First-principles data

Mg2NiO3 in C2/m / r2SCAN+U (remark: without scattering by spins) / BTE-calculated LTC along the a axis at 300 K using r2SCAN+U: 26.45 W/(m K) / lattice contribution to the thermal conductivity along b at 300 K (Peierls–Boltzmann equation, r2SCAN with a Hubbard U correction): 22.61 W/(m K) / κ_L along c at 300 K (r2SCAN+U, phonon BTE): 24.86 W/(m K) / r2SCAN+U Boltzmann-transport lattice thermal conductivity κ_l along the highest-κ direction at 300 K: 27.02 W/(m K) / directionally averaged isotopically pure lattice thermal conductivity κ_lat at 300 K from the Boltzmann transport equation with r²SCAN+U: 25.40 W/(m K)
Pb4Zr3GeO12 in No. 160 / DFT-HSE06 / clamped-ion dielectric permittivity ε(∞): 5.26 / frequency of the lowest Γ-point optical mode: -27 1/cm / highest Γ-point phonon frequency including LO–TO splitting: 823 1/cm